{"compound": "ordered Ba0.5Sr0.5SbO2Cl", "space_group": "Amm2", "method": "DFT (r2SCAN)", "lowest optical phonon at the zone centre (negative if imaginary) [cm⁻¹]": 92.11}
{"compound": "Mo3Rh", "space_group": "Immm", "method": "r2SCAN+SOC", "volume [Å³/atom]": 15.2}
{"compound": "TaHfWMo", "space_group": "P4mm", "method": "hybrid DFT (HSE06)", "formation energy [eV/atom]": 0.05}
{"compound": "CaMgScWO6", "space_group": "Cm", "method": "SevenNet-0 (machine-learned potential)", "remark": "without LO-TO splitting", "highest zone-center phonon frequency [cm-1]": 765}